| Compound | System | Method | Remark | A_iso(⁷⁵As) [MHz] | ⁷⁵As dipolar hyperfine coupling A_dip (A∥ = A_iso + 2A_dip) [MHz] |
|---|---|---|---|---|---|
| zinc-blende GaAs | C interstitial, charge 0, spin 1, about Cs symmetry, nucleus: As with 1 C at 1.84 Å and 2 Ga at 2.41 Å, 1.84 Å from the atom with the most spin | r²SCAN on HSE06 geometries | the isotropic part lacks core polarization; in a test radical the isotropic part was over 25% off the all-electron value | 33.4 | 107 |